DD-PBE0 on HSE06 geometries predicts that H at an interstitial site adjacent to Be substituting for Si in 4H-CSi in P63mc (4H polytype, charge 0, spin 1/2, on the quasi-cubic site of Si, about C1 symmetry, nucleus: Si with 4 C at 1.86 to 1.90 Å, 1.86 Å from the atom with the most spin) has a Voronoi spin population of the atom of 0.001 electrons.
DD-PBE0 on HSE06 geometries gives N at an interstitial site adjacent to Zr substituting for Hf in monoclinic HfO2 (charge +2, spin 1/2, about C1 symmetry, nucleus: Hf with 7 O at 2.03 to 2.26 Å and 1 N at 2.93 Å, 2.93 Å from the atom with the most spin) a Voronoi spin population of the atom of 0.007 electrons.
DFT-HSE06 gives Te at a substitutional site adjacent to Sb at a substitutional site in diamond cubic Si in Fd-3m (charge 0, spin 1/2, about C3v symmetry, nucleus: Si with 4 Si at 2.34 to 2.36 Å, 5.75 Å from the atom with the most spin, mean of 3 alike) (remark: the cell is far too small for this state) a Voronoi spin population of the atom of 0.005 electrons, a s-orbital spin population in the atom's PAW sphere of 0.002 electrons and a local p-channel spin population (PAW-sphere projection) of 0.001 electrons.
PBEsol on HSE06 geometries gives Al on Zr's site next to Y on Hf's site in HfZrO4 in Pc (polar orthorhombic phase, Hf and Zr in alternate (001) planes, charge -1, spin 1/2, about C1 symmetry, nucleus: Hf with 7 O at 2.01 to 2.29 Å, 3.22 Å from the atom with the most spin) (remark: this charge is never the stable one) a Voronoi spin population of the atom of -0.002 electrons.
r2SCAN on HSE06 geometries predicts that Ru on Ti's site in rutile TiO2 in P42/mnm (charge +1, spin 3/2, about D2h symmetry, nucleus: Ti with 6 O at 1.90 to 2.00 Å, 3.01 Å from the atom with the most spin, mean of 2 alike) has a Voronoi spin population of the atom of 0.005 electrons.
r2SCAN on HSE06 geometries predicts that Na at an interstitial site adjacent to Hf substituting for Si in alpha-quartz O2Si (charge 0, spin 1/2, about C1 symmetry, nucleus: Si with 4 O at 1.58 to 1.64 Å, 3.52 Å from the atom with the most spin) (remark: this charge is never the stable one) has a Voronoi spin population of the atom of 0.005 electrons.
r2SCAN on HSE06 geometries predicts that Mo substituting for Zr in monoclinic O2Zr (charge +1, spin 1/2, about C1 symmetry, nucleus: Zr with 7 O at 2.05 to 2.27 Å, 3.43 Å from the atom with the most spin) has a Voronoi spin population of the atom of 0.007 electrons.
r2SCAN on HSE06 geometries predicts that Ir substituting for Al in alpha-Al2O3 in R-3c (charge -1, spin 1/2, about C1 symmetry, nucleus: Ir with 6 O at 2.04 to 2.27 Å, part of the defect and with the most spin) has a Voronoi spin population of the atom of 0.714 electrons.
DD-PBE0 on HSE06 geometries predicts that Co substituting for Sn in tetragonal rutile O2Sn (charge +1, spin 1, about C2v symmetry, nucleus: Sn with 6 O at 2.03 to 2.28 Å, 3.92 Å from the atom with the most spin, mean of 2 alike) (remark: the ground state is unsure) has a Voronoi spin population of the atom of -0.005 electrons.
PBEsol on HSE06 geometries gives Hg at a substitutional site in diamond-cubic Ge (at the measured lattice, charge 0, spin 1, about C3v symmetry, nucleus: Ge with 3 Ge at 2.42 to 2.44 Å and 1 Hg at 2.57 Å, 2.57 Å from the atom with the most spin, mean of 3 alike) (remark: the ground state is unsure; probably depends on the cell's size; sensitive to the k-mesh) a Voronoi spin population of the atom of 0.122 electrons.
r2SCAN on HSE06 geometries gives vanadium at an interstitial site in zincblende Si0.5Ge0.5 (an ordered alloy, charge 0, spin 1/2, about C3v symmetry, nucleus: Si with 4 Ge at 2.39 to 2.40 Å, 4.6 Å from the atom with the most spin, mean of 6 alike) (remark: the ground state is unsure) a Voronoi spin population of the atom of -0.004 electrons.
PBEsol on HSE06 geometries predicts that Y substituting for Hf adjacent to Ti substituting for Hf in tetragonal HfO4Si in I41/amd (charge 0, spin 1/2, about C1 symmetry, nucleus: Ti with 8 O at 1.96 to 2.57 Å, part of the defect, 2.18 Å from the atom with the most spin) has a Voronoi spin population of the atom of -0.019 electrons.